Simulation summary

## surface reaction NH$_3$(ads) + Cl(ads) → NH$_2$(ads) + HCl(ads) on Mo(110) bearing 8.9 preadsorbed Cl per nm², periodic surface cell of 1.12 square nanometres
optB88-vdW//rev-vdW-DF2 results
remark: not checked against measurements; the layer rearranges into a higher form than its reference, and a lower one may exist
reaction energy (each species adsorbed separately): 0.61 eV